Crystal, Symmetry, System, Functional, Remark, Result
CaRuZn, C2/m, "La substituting for Ca, 1 in 12", HSE06, -, density of states within about 0.4 eV of the Fermi energy 0.463 states/eV per atom
Ru₂Cl₅Br, "Amm2, No. 38", "Se(Cl) (site 1 of 3), sublattice concentration 1/20", r2SCAN, -, density of states within about 0.4 eV of the Fermi energy 0.669 states/eV per atom
D024 TiPd3, P63/mmc, -, r2SCAN-L, -, density of states within about 0.4 eV of the Fermi energy 0.533 states/eV per atom
Zr₅Sb₃S, "P6₃/mcm, No. 193", "Pb(Sb), sublattice concentration 1/12", PBEsol, -, density of states within about 0.4 eV of the Fermi energy 0.550 states/eV per atom
intermetallic Mn₂FeCoAl₂, "P4mm, No. 99", -, LDA, -, density of states within about 0.4 eV of the Fermi energy 0.837 states/eV per atom; spin polarization ratio near the Fermi energy -0.99 %; maximum site-projected spin moment 1.902 μ_B
2H-TaS2, P63/mmc, "Sn substituting for S, 1 in 16", HSE06+D3(BJ), "doubtful: the average over energy may be far from the value at the Fermi level itself, and can even change the other way", density of states within about 0.4 eV of the Fermi energy 0.318 states/eV per atom
calcium manganese nickel arsenide (Ca₂MnNi₃As₄), "C222, No. 21", "P(As) (site 1 of 3), sublattice concentration 1/12", LDA, -, density of states within about 0.4 eV of the Fermi energy 0.490 states/eV per atom; spin polarization ratio near the Fermi energy 4.99 %; total spin magnetic moment of the cell 10.47 μ_B; maximum site-projected spin moment 3.527 μ_B
Zr4Pt8S12AsSe11, P3m1, -, r2SCAN+D3(BJ), -, density of states within about 0.4 eV of the Fermi energy 0.124 states/eV per atom
intermetallic Ba₅Sr₂Ca₅, "C2/m, No. 12", "Ca(Ba)× (next to 2 Ba, 8 Ca and 4 Sr), 36-atom simulation cell", r2SCAN+SOC, -, density of states within about 0.4 eV of the Fermi energy 1.399 states/eV per atom
Sn3SiGe4, Cm, "neutral Sn vacancy (site 1 of 6), 48-atom cell", HISS, doubtful: a label or description may not fit the structure that was computed, density of states within about 0.4 eV of the Fermi energy 0.099 states/eV per atom
barium lanthanum aluminum oxide (BaLaAl₂O₆), "Fm3̄m, No. 225", "K(La), sublattice concentration 1/4", TM, "doubtful: the average over energy may be far from the value at the Fermi level itself, and can even change the other way", density of states within about 0.4 eV of the Fermi energy 0.709 states/eV per atom
yttrium iron zinc carbide (Y₂FeZnC), "P4/mmm, No. 123", "Co(Fe), sublattice concentration 1/6", r2SCAN, -, density of states within about 0.4 eV of the Fermi energy 0.426 states/eV per atom
Ti2NiAl, I4/mmm, "neutral Al-on-Ni antisite, 32-atom cell", HISS, -, density of states within about 0.4 eV of the Fermi energy 0.604 states/eV per atom
intermetallic AuAl, "P6̄m2, No. 187", "In(Al), 3.7% In doping", r2SCAN, -, density of states within about 0.4 eV of the Fermi energy 0.286 states/eV per atom
Nb₅Ge₂Sb, "I4/mcm, No. 140", "Va(Nb)× (4-fold site), 32-atom simulation cell", r2SCAN+SOC, -, density of states within about 0.4 eV of the Fermi energy 0.485 states/eV per atom
intermetallic Ca₃RhZn₃, "P1̄, No. 2", "La(Ca) (8-fold site), sublattice concentration 1/12", r2SCAN, -, density of states within about 0.4 eV of the Fermi energy 0.570 states/eV per atom
Ge₃SiC, "Cm, No. 8", -, BLYP, -, density of states within about 0.4 eV of the Fermi energy 0.051 states/eV per atom
Ti₆HfCN₆, "R3m, No. 160", -, HSE06, -, density of states within about 0.4 eV of the Fermi energy 0.302 states/eV per atom
Ta2NbN3, P63/mmc, "neutral N vacancy (next to 6 Ta), 48-atom cell", PBEsol, -, density of states within about 0.4 eV of the Fermi energy 0.307 states/eV per atom
MgFeCr3AlO8, R3m, -, PBEsol, not the ground state, density of states within about 0.4 eV of the Fermi energy 0.232 states/eV per atom; spin polarization ratio near the Fermi energy -77.47 %; maximum site-projected spin moment 3.317 μ_B
intermetallic PtAu₄, "I4/m, No. 87", "Ptᵢ×, 30-atom simulation cell", OFR2, -, density of states within about 0.4 eV of the Fermi energy 0.415 states/eV per atom
NpAsS, P4/nmm, "neutral As interstitial, 24-atom cell", LDA, -, density of states within about 0.4 eV of the Fermi energy 1.792 states/eV per atom; spin polarization ratio near the Fermi energy 84.19 %; total spin magnetic moment of the cell 27.54 μ_B; maximum site-projected spin moment 3.209 μ_B
FePtNi, P4mm, -, r2SCAN, -, density of states within about 0.4 eV of the Fermi energy 0.869 states/eV per atom; spin polarization ratio near the Fermi energy -60.51 %; maximum site-projected spin moment 3.139 μ_B
intermetallic Au₂CuAg₃In₈, "P1, No. 1", -, HSE06, -, density of states within about 0.4 eV of the Fermi energy 0.333 states/eV per atom